First-principles data

NiPSe (Pbca, #61) by DFT (r2SCAN) → bulk modulus 116 GPa
Sr2IrGa (Amm2) by DFT (r2SCAN) → bulk modulus 41 GPa
cesium ditungstate (P-1, #2) by r²SCAN+U+rVV10 → bulk modulus 57 GPa
Ca3AgSi3 (C2/m) by DFT (r2SCAN) → bulk modulus 60 GPa
molybdenum dioxide (Pnma, #62) by DFT (r2SCAN) → bulk modulus 216 GPa
Sr2Ca2Ni13 (R-3m, #166) by DFT (r2SCAN) → bulk modulus 53 GPa
FeMoO4Cl (P4/nmm, #129) by r²SCAN+U+rVV10 → bulk modulus 47 GPa
CaCu2O4 (P4_2/mmc, #131) by DFT (r2SCAN) → bulk modulus 76 GPa
AlP (P42/mnm) by r²SCAN+rVV10 → bulk modulus 83 GPa; vs experiment: AlP (F-43m): bulk modulus 95 GPa
AgAuSc2O4 (P2/c, #13) by r²SCAN+rVV10 → bulk modulus 146 GPa
Ca6VMo5O24 (P-1) by r²SCAN+U → bulk modulus 84 GPa
HgIn14Se14 (R3, #146) by r²SCAN+rVV10 → bulk modulus 21 GPa
Ti2NS2 (R-3m) by DFT (r2SCAN) → bulk modulus 54 GPa
HgBeTe2 (P-4m2, #115) by r²SCAN+rVV10 → bulk modulus 51 GPa
HfTi4N5 (R-3m, #166) by DFT (r2SCAN) → bulk modulus 286 GPa
K16Cd8OTe15 (Pmn21) by r²SCAN+rVV10 → bulk modulus 19 GPa